Calculations on As2SSe2 in R-3m, no. 166 (at a pressure of 8 GPa) with LDA yield a volume of 18.7 Å³ per atom.
Calculations on LaAg2AlPb in P4/mmm, no. 123 with r²SCAN yield a volume of 23.9 Å³ per atom.
With HSEsol, we obtain for Pd2InPb3 in Fmm2, no. 42 a volume of 21.8 Å³ per atom.
With PBEsol, we obtain for NbW2Ge2Si4 in Fmm2, no. 42 (uniaxial [010] strain of -2.25%) a volume of 14.0 Å³ per atom.